Calculated properties

[DFT-LDA] RbMoPO5Cl (P4/nmm), (100) surface, 6.5 Å film: net spin moment = 0.1 μB per atom
[HISS] TiMnO4(001) (P2/c), film thickness 7.3 Å (remark: not the ground state): net spin moment = 0.5 μB per atom
[r2SCAN+rVV10] FeAl (Imma): net spin moment = 1.1 μB per atom
[HISS] Co5Pt6Cu, (010) film, about 11 Å thick ({110} on the underlying tetragonal axes), with Ni for the outermost Co (remark: doubtful: the cells may be in different spin or electronic states, so their differences needn't come from the stated change): net spin moment = 0.9 μB per atom
[r2SCAN meta-GGA] MnFe4Ni5(110) (P4/m), film thickness 11.7 Å: net spin moment = 1.9 μB per atom
[r2SCAN meta-GGA] TaFeGe(10-10) (P-62m), film thickness 10.7 Å: net spin moment = 0.8 μB per atom
[HSE06 hybrid DFT] HfMnAu4(101) (P4/mmm), film thickness 9.6 Å: net spin moment = 0.7 μB per atom
[HSE06 hybrid DFT] MoInO4(001) (P21/c), film thickness 3.6 Å: net spin moment = 0.2 μB per atom